When a N interstitial in beta-Si3N4 (charge +2, Cs symmetry, atom: the defect's N, with 1 N and 1 Si as neighbours) is calculated with r²SCAN, the N–N–Si bond angle is 163 °.